Computed values

VTaTi₂O₈ (Pmm2) (applied [100]–[001] shear of +3%) was studied in DFT (PBE), where its magnetization M equals 0.13 μ_B/atom. Cr₂OSCl₂ (Pmm2) (in the Cr₂OSBr₂ lattice) was studied in HSEsol, where its magnetization M equals 1.00 μ_B/atom. Within DFT (PBEsol), SbVO4 (Cmmm) is found to have a magnetization M of 0.30 μ_B/atom. SnCrF₆ (R3̄) was studied in DFT-LDA, where its magnetization M equals 0.45 μ_B/atom. monoclinic CuF2 (P21/c) was studied in DFT-LDA (remark: not the ground state), where its magnetization M equals 0.31 μ_B/atom. Within DFT (PBEsol), GaMn₃ (Pm3̄n) (+0.5% [111] uniaxial strain) is found to have a magnetization M of 0.22 μ_B/atom. When unstrained GaMn3 (D0_22, I4/mmm) is measured, the saturation moment per atom is 0.1 μB. PdNi (P4mm) was studied in SCAN, where its magnetization M equals 0.56 μ_B/atom. Within DFT (r2SCAN), Rh₆CoMn (P4/mmm) (in the MnCoPt₆ lattice) is found to have a magnetization M of 1.06 μ_B/atom. V₂HfO₆ (C2) was studied in DFT (PBEsol), where its magnetization M equals 0.22 μ_B/atom. Co₇Mn (P4/mmm) (biaxially strained by +1.2% in the (001) plane) was studied in DFT (PBEsol), where its magnetization M equals 1.38 μ_B/atom. Within HSEsol, an ultrathin sheet of FeTe (iron(II) telluride) is found to have a magnetization M of 1.40 μ_B/atom. HfTi₂CrN₄ (P2/m) (biaxially strained by +1.6% in the (001) plane) was studied in DFT (PBEsol), where its magnetization M equals 0.19 μ_B/atom. Within PBE+U, NaCrO2 (C2/m) (at 12 GPa) is found to have a magnetization M of 0.00 μ_B/atom. KFe2Hg9 (P6/mmm) was studied in DFT (PBE), where its magnetization M equals 0.47 μ_B/atom. Within mBJ, VTiHf₂O₈ (Cm) is found to have a magnetization M of 0.08 μ_B/atom. Within DFT (PBE), Ni₉PtFeMn (Amm2) is found to have a magnetization M of 0.97 μ_B/atom.